Computed values

crystal; symmetry; functional; result
In3TaTi6; P21/m, No. 11; DFT (r2SCAN); "Js 0.14 T; spin polarization at the Fermi level -6 %"
CrSe3O9; Cc, No. 9; DFT (r2SCAN); Js 0.12 T
Pu3NaCs2O12; R-3m, No. 166; r2SCAN+U; Js 0.036 T
EuGa3B4O12; C2, No. 5; DFT (r2SCAN); Js 0.36 T
MoNp3K4O12; C2/m, No. 12; r2SCAN+U; Js 0.20 T
VCrRuSi; F-43m; DFT (r2SCAN); "Js 0.23 T; spin polarization at the Fermi level -99 %"
MoTaCrO6; C2/c, No. 15; r2SCAN+U; Js 0.59 T
IrFe8Mo3; P3m1, No. 156; DFT (r2SCAN); "Js 1.54 T; spin polarization at the Fermi level -39 %"
La2PtSi2; C2/m; DFT (r2SCAN); "Js 0.027 T; spin polarization at the Fermi level 48 %"
C14H12CuN4O4; P21/c; r2SCAN+rVV10; Js 0.035 T
C12H16Br2MnN8; C2/c, No. 15; r2SCAN+rVV10; Js 0.14 T
NaTlRuF6; P312; DFT (r2SCAN); Js 0.14 T